Computed values

MoCuAl10 in P-1, neutral Al vacancy (next to 9 Al and 3 Cu), 36-atom cell, from the pure elements / DFT-HSE06 (remark: doubtful: it includes the strain energy of another functional's geometry) / defect formation enthalpy ΔH$_{f}$: 0.11 eV
hexagonal beryllium oxide (BeO) in P6$_{3}$/m, hexagonal, $\mathrm{Vac_{Be}}$ (q = 0) center, 36-atom supercell, Be-rich conditions / PET-OMat-S (machine-learned potential) / defect formation enthalpy ΔH$_{f}$: 8.40 eV
trigonal silicon phosphide (SiP) in P$\bar{3}$m1, trigonal, $\mathrm{Vac_{Si}}$ (q = 0) center, 36-atom supercell, P-rich conditions / r²SCAN+D3(BJ) / defect formation enthalpy ΔH$_{f}$: 2.39 eV
monoclinic Ge$_{3}$Si$_{2}$ in C2/c, monoclinic, $\mathrm{Vac_{Ge}}$ (q = 0) center (site 3 of 3), 50-atom supercell, Ge-rich conditions / DFT-PBEsol / defect formation enthalpy ΔH$_{f}$: 3.03 eV
monoclinic copper nickel tin oxide Cu$_{2}$NiSnO$_{4}$ in P2/m, monoclinic, $\mathrm{Vac_{Ni}}$ (q = 0) center, 32-atom supercell, elemental reference states / DFT-HSE06 (remark: doubtful: it includes the strain energy of another functional's geometry) / defect formation enthalpy ΔH$_{f}$: 4.56 eV
orthorhombic calcium molybdenum oxide CaMo$_{2}$O$_{4}$ in Cmcm, orthorhombic, $\mathrm{O_{i}}$ (q = 0) center, 42-atom supercell, elemental reference states / DFT (LDA) (remark: doubtful: it includes the strain energy of another functional's geometry) / defect formation enthalpy ΔH$_{f}$: -1.85 eV
monoclinic La$_{4}$SnSbSe$_{2}$ in P2/m, monoclinic, $\mathrm{Sn_{Se}}$ (q = 0) center (site 2 of 2), 32-atom supercell, elemental reference states / SevenNet-l3i5 (machine-learned potential) / defect formation enthalpy ΔH$_{f}$: 2.93 eV
NbMo15 in Pm-3m, neutral B interstitial, 32-atom cell, Nb-rich / DFT-r2SCAN / defect formation enthalpy ΔH$_{f}$: 1.77 eV
triclinic K$_{3}$ReC$_{4}$N$_{4}$O$_{2}$ in P$\bar{1}$, triclinic, $\mathrm{Vac_{C}}$ (q = 0) center (site 2 of 2), 28-atom supercell, elemental reference states / DFT-r2SCAN / defect formation enthalpy ΔH$_{f}$: 1.56 eV
NbIrCu4 in F-43m, neutral Cu-on-Ir antisite, 24-atom cell, from the pure elements / DFT-r2SCAN / defect formation enthalpy ΔH$_{f}$: 1.57 eV
tetragonal CoNi$_{6}$Cu intermetallic in P4/mmm, tetragonal, $\mathrm{Co_{Ni}}$ (q = 0) center (next to 4 Co and 8 Ni), 32-atom supercell, elemental reference states / r²SCAN+rVV10 / defect formation enthalpy ΔH$_{f}$: 0.00 eV
triclinic Hf$_{6}$C$_{3}$N$_{2}$O in P$\bar{1}$, triclinic, $\mathrm{N_{C}}$ (q = 0) center (site 1 of 2), 36-atom supercell, elemental reference states / PET-OMat-S (machine-learned potential) / defect formation enthalpy ΔH$_{f}$: -1.25 eV
trigonal strontium palladium bismuth antimonide Sr$_{3}$Pd$_{6}$Bi$_{2}$Sb in P$\bar{3}$m1, trigonal, $\mathrm{Vac_{Pd}}$ (q = 0) center, 36-atom supercell, elemental reference states / GAM (remark: doubtful: it includes the strain energy of another functional's geometry) / defect formation enthalpy ΔH$_{f}$: 0.83 eV
ZrPd14In in P4/mmm, neutral Pd vacancy (site 5 of 5), 32-atom cell, from the pure elements / MACE-MPA-0 (machine-learned potential) / defect formation enthalpy ΔH$_{f}$: 1.41 eV
cubic LaPt$_{4}$Zn intermetallic in F$\bar{4}$3m, cubic, $\mathrm{N_{i}}$ (q = 0) center, 24-atom supercell, elemental reference states / GAM (remark: doubtful: it includes the strain energy of another functional's geometry) / defect formation enthalpy ΔH$_{f}$: 3.32 eV
CSiO4 in P21, neutral O vacancy (site 2 of 4), 24-atom cell, from the pure elements / PBEsol+D3 (remark: doubtful: it includes the strain energy of another functional's geometry) / defect formation enthalpy ΔH$_{f}$: 4.63 eV
monoclinic lithium ruthenium oxide LiRuO$_{3}$ in C2/m, monoclinic, $\mathrm{Vac_{O}}$ (q = 0) center (site 2 of 2), 30-atom supercell, elemental reference states / DFT-HSE06 (remark: doubtful: it includes the strain energy of another functional's geometry) / defect formation enthalpy ΔH$_{f}$: 1.69 eV
rhombohedral Zn$_{2}$BiSbO$_{6}$ in R$\bar{3}$, rhombohedral, $\mathrm{Zn_{Sb}}$ (q = 0) center, 40-atom supercell, elemental reference states / DFT-HSE06 (remark: doubtful: it includes the strain energy of another functional's geometry) / defect formation enthalpy ΔH$_{f}$: 5.17 eV
orthorhombic scandium indium aluminum nitride Sc$_{4}$InAlN$_{6}$ in Pmm2, orthorhombic, $\mathrm{Vac_{N}}$ (q = 0) center (site 4 of 6), 48-atom supercell, elemental reference states / PET-OMAD-S (machine-learned potential) / defect formation enthalpy ΔH$_{f}$: 2.53 eV
Hg4S3Se in P3m1, neutral S-on-Se antisite (site 2 of 2), 48-atom cell, from the pure elements / DFT-HSE06 (remark: doubtful: it includes the strain energy of another functional's geometry) / defect formation enthalpy ΔH$_{f}$: 0.01 eV
cubic TaIrCu$_{4}$ intermetallic in F$\bar{4}$3m, cubic, $\mathrm{Ta_{Ir}}$ (q = 0) center, 24-atom supercell, elemental reference states / DFT-HSE06 (remark: doubtful: it includes the strain energy of another functional's geometry) / defect formation enthalpy ΔH$_{f}$: 2.61 eV
cubic CaZnSn intermetallic in F$\bar{4}$3m, cubic, $\mathrm{Vac_{Sn}}$ (q = 0) center, 24-atom supercell, elemental reference states / DFT (LDA) (remark: doubtful: it includes the strain energy of another functional's geometry) / defect formation enthalpy ΔH$_{f}$: 2.78 eV
tetragonal MoPt$_{2}$Ag intermetallic in P4/mmm, tetragonal, $\mathrm{Pt_{Mo}}$ (q = 0) center, 32-atom supercell, elemental reference states / DFT-PBEsol / defect formation enthalpy ΔH$_{f}$: 0.64 eV
monoclinic calcium manganese selenide Ca$_{5}$MnSe$_{6}$ in C2/m, monoclinic, $\mathrm{Se_{i}}$ (q = 0) center, 36-atom supercell, elemental reference states / DFT (LDA) (remark: doubtful: it includes the strain energy of another functional's geometry) / defect formation enthalpy ΔH$_{f}$: 0.95 eV
V6Mo5Ir in Immm, neutral Ir-on-Mo antisite (site 2 of 3), 24-atom cell, from the pure elements / rMS-RPBEl (remark: doubtful: it includes the strain energy of another functional's geometry) / defect formation enthalpy ΔH$_{f}$: -1.18 eV
orthorhombic SnGe$_{7}$Se$_{7}$Te in Pmm2, orthorhombic, $\mathrm{Vac_{Ge}}$ (q = 0) center (site 1 of 5), 32-atom supercell, elemental reference states / DFT-HSE06 (remark: doubtful: it includes the strain energy of another functional's geometry) / defect formation enthalpy ΔH$_{f}$: 0.30 eV
tetragonal Sc$_{2}$NiAl$_{8}$ intermetallic in P4/mmm, tetragonal, $\mathrm{Ni_{Sc}}$ (q = 0) center, 44-atom supercell, elemental reference states / PET-OMat-S (machine-learned potential) / defect formation enthalpy ΔH$_{f}$: 1.75 eV
tetragonal potassium tetrafluoropalladate(II) (K$_{2}$PdF$_{4}$) in P4/mmm, tetragonal, $\mathrm{Vac_{K}}$ (q = 0) center, 28-atom supercell, elemental reference states / DFT-r2SCAN / defect formation enthalpy ΔH$_{f}$: 4.78 eV
tetragonal Ta$_{3}$WRu$_{2}$ intermetallic in P4/mmm, tetragonal, $\mathrm{Ru_{Ta}}$ (q = 0) center (14-fold site), 24-atom supercell, elemental reference states / DFT-HSE06 (remark: doubtful: it includes the strain energy of another functional's geometry) / defect formation enthalpy ΔH$_{f}$: 1.31 eV
Sn5Se4 in P21/c, neutral Se interstitial, 36-atom cell, Sn-rich / DFT-HSE06 (remark: doubtful: it includes the strain energy of another functional's geometry) / defect formation enthalpy ΔH$_{f}$: 1.75 eV
tetragonal La$_{2}$Pd$_{2}$Bi intermetallic in P4/mbm, tetragonal, $\mathrm{Bi_{Pd}}$ (q = 0) center, 30-atom supercell, elemental reference states / PET-OMAD-S (machine-learned potential) / defect formation enthalpy ΔH$_{f}$: 0.64 eV
cubic ZrV$_{4}$W intermetallic in F$\bar{4}$3m, cubic, neutral vanadium-on-tungsten antisite, 24-atom supercell, elemental reference states / revTPSS (remark: doubtful: it includes the strain energy of another functional's geometry) / defect formation enthalpy ΔH$_{f}$: 0.68 eV